Within r²SCAN+D3(BJ), the neutral point defect Cu_i in KHO (P21/c, monoclinic) (24-atom cell, from the pure elements) is found to have a formation energy of 3.94 eV.

Within PBEsol+D3, the neutral point defect V_S in LiNaH2S2 (C2, monoclinic) (24-atom cell, from the pure elements) (remark: doubtful: it includes the strain energy of another functional's geometry) is found to have a formation energy of 2.54 eV.

The neutral point defect V_Co in Co2Sc5As (Fmmm, orthorhombic) (32-atom cell, from the pure elements) was studied in DFT-HSE06 (remark: doubtful: it includes the strain energy of another functional's geometry), where its formation energy equals -0.17 eV.

Within r²SCAN+rVV10, the neutral point defect Sb_P (site 3 of 4) in Ga7P4Sb3 (Cm, monoclinic) (42-atom cell, from the pure elements) (remark: doubtful: it includes the strain energy of another functional's geometry) is found to have a formation energy of 0.42 eV.

The neutral point defect V_O in La3MgO (Pm-3m, cubic) (40-atom cell, from the pure elements) was studied in DFT-HSE06 (remark: doubtful: it includes the strain energy of another functional's geometry), where its formation energy equals 6.81 eV.

Within MACE-MPA-0 (machine-learned potential), the neutral point defect V_N (site 7 of 8) in SnGeSi4N8 (Pm, monoclinic) (28-atom cell, from the pure elements) is found to have a formation energy of 1.02 eV.

The neutral point defect V_N in KH2N (P21212, orthorhombic) (32-atom cell, from the pure elements) was studied in DFT-PBEsol (remark: doubtful: the cell isn't fully relaxed), where its formation energy equals 2.65 eV.

Within DFT-PBEsol, a neutral vanadium self-interstitial in V2BeO6 (C2, monoclinic) (36-atom cell, from the pure elements) is found to have a formation energy of -1.85 eV.

The neutral point defect V_Rh in NiRh2Ta (P4/mmm, tetragonal) (32-atom cell, from the pure elements) was studied in DFT-r2SCAN, where its formation energy equals 2.42 eV.

Within DFT-PBEsol, the neutral point defect Al_In (site 1 of 3) in Al2GaIn3As6 (Cm, monoclinic) (36-atom cell, from the pure elements) is found to have a formation energy of -0.52 eV.

A neutral P-on-Co antisite in RhCoP (P4/nmm) (24-atom cell, from the pure elements) was studied in DFT-PBEsol, where its formation energy equals 2.45 eV.

Within DFT-PBEsol, the neutral point defect V_Mg in NiAs-type magnesium selenide (36-atom cell, Se-rich) is found to have a formation energy of 1.73 eV.